DFT results

With r2SCAN, we obtain for O-site N (N_O) (3-fold site) in strontium stannate (Imma) (substituted fraction x = 1/24) a lattice constant a of 5.739 Å, a lattice constant b of 8.076 Å, a lattice constant c of 5.766 Å, a mean distance from the doped site to its 2 nearest neighbours of 2.094 Å and a change in volume per atom of 0.751 %.